Simulation summary

Crystal & Theory & E$_{a}$ for O$_{2}$ dissociation [eV] & Adsorption energy of dissociatively adsorbed O$_{2}$ [eV] \\
\hline
O$_{2}$/Re(0001) (θ$_{O}$ = 1/4 ML) & HSE06 & 0.04 & -7.27 \\